{"compound": "Zr2PtNiGe2", "space_group": "P-4m2, No. 115", "method": "r2SCAN meta-GGA", "directionally averaged hole effective mass (harmonic mean) [m₀]": 0.454}
{"compound": "GaAlInB2N5", "space_group": "Cm, No. 8", "method": "r2SCAN meta-GGA", "directionally averaged hole effective mass (harmonic mean) [m₀]": 0.953, "maximum zone-centre vibrational frequency of the computational cell [cm-1]": 997.4}
{"compound": "Fr3At2IBr3Cl3", "space_group": "Cm, No. 8", "method": "DFT (PBEsol)", "remark": "doubtful", "directionally averaged hole effective mass (harmonic mean) [m₀]": 1.287}
{"compound": "Ba3La4O9", "space_group": "R-3", "method": "r2SCAN meta-GGA", "remark": "doubtful", "directionally averaged hole effective mass (harmonic mean) [m₀]": 1.897}
{"compound": "Cs2NaTaSe4", "space_group": "I-42m, No. 121", "method": "optB88-vdW", "directionally averaged hole effective mass (harmonic mean) [m₀]": 1.246}
{"compound": "NaLiMgTe2", "space_group": "P3m1, No. 156", "method": "r2SCAN meta-GGA", "directionally averaged hole effective mass (harmonic mean) [m₀]": 0.697}
{"compound": "ZrSn3S7Se", "space_group": "P3m1, No. 156", "method": "DFT-LDA", "directionally averaged hole effective mass (harmonic mean) [m₀]": 0.530}
{"compound": "InGa2BAs2P2", "space_group": "Cm, No. 8", "method": "HSEsol+SOC", "directionally averaged hole effective mass (harmonic mean) [m₀]": 0.195, "ΔH_mix relative to InGa2BAs4 (Cm) and InGa2BP4 (Cm) [meV/atom]": -3.621}
{"compound": "CaMg2Al2Se6", "space_group": "P1", "method": "DFT (PBEsol)", "directionally averaged hole effective mass (harmonic mean) [m₀]": 1.435, "VRH shear modulus G [GPa]": 11.53, "aggregate Young's modulus Y (VRH) [GPa]": 30.82, "maximum zone-centre vibrational frequency of the computational cell [cm-1]": 376.3, "VRH Poisson's ratio": 0.337, "longitudinal sound velocity v_l (polycrystalline) [km s⁻¹]": 3.724}
{"compound": "CaAsO2Cl", "space_group": "P21/m, No. 11", "method": "DFT (PBEsol)", "directionally averaged hole effective mass (harmonic mean) [m₀]": 1.294}
{"compound": "CaSc2O4", "space_group": "Fd-3m, No. 227", "method": "mBJ", "directionally averaged hole effective mass (harmonic mean) [m₀]": 1.769}
{"compound": "BaGaAlS4", "space_group": "P4/nbm, No. 125", "method": "BLYP", "remark": "doubtful", "directionally averaged hole effective mass (harmonic mean) [m₀]": 0.818}